DFT results

We ran r2SCAN-D4//ωB97X-D3(BJ) on the gas-phase DEA reaction SiH(CF<sub>3</sub>) + e⁻ → Si(CF<sub>3</sub>) + H⁻ (remark: not checked against measurements) and found that its thermochemical reaction threshold ΔE(0 K) is 2.44 eV.